First-principles data

* bare GeO₂(110) in the rutile structure, ordered monolayer of the phosphonic acid C12H27O3P (R-PO(OH)2 → RPO3H* + H*, R = dodecyl, H* on a surface anion), coverage 4.2 molecules nm⁻², 3 per surface cell: rev-vdW-DF2 (remark: sensitive to the slab's thickness; not every molecule is bonded to the surface; a proton has passed between the heads, so the equation gives their average form) gauche defect count of the molecular tails 0 per cell, mean number of surface anchoring bonds 1.33 per molecule, average O–Ge bond length (molecule–surface) 1.94 Å
* monoclinic HfO2 [P21/c], Sn on Hf's site next to Sr on Hf's site, charge -1, spin 1/2, about C1 symmetry, nucleus: Hf with 7 O at 2.03 to 2.29 Å, 2.14 Å from the atom with the most spin: DD-PBE0 on HSE06 geometries (remark: this charge is never the stable one) spin-up minus spin-down electron count in the atom's Voronoi cell 0.000 electrons
* Cu (copper) [Fm-3m, cubic], decohesion at a (100) layer of silver atoms substituting for copper, Ag areal density 3.92 nm⁻², i.e. 1 per 4 in-plane primitive cells, uncharged cell, interlayer spacing 1.79 Å at the cut: r2SCAN+rVV10 on r2SCAN geometries (remark: the same calculation in r2SCAN missed its lab check) relaxed ΔW_sep per Ag atom (bulk-to-surface E_seg, negative if embrittling) -0.68 eV, relative change in relaxed cleavage energy compared with the pristine crystal -10.4 %
* S-decorated O vacancy near the interface of amorphous HfO₂ on amorphous In₂O₃, 0.6 Å into the a-In₂O₃ from interface 1: HISS (remark: one site in one model; a lower state of another sort isn't counted; a lower structure may be missing; the passivant doesn't stay bonded at the defect; includes a wider rearrangement of the stack; not checked against measurements) defect passivation reaction energy, orthorhombic S₈ chemical-potential reference, exothermic negative, EF at midgap of amorphous In₂O₃ -3.95 eV, H₂S passivation energy with H₂ as by-product, negative when exothermic, Fermi level mid-gap in amorphous In₂O₃ -3.45 eV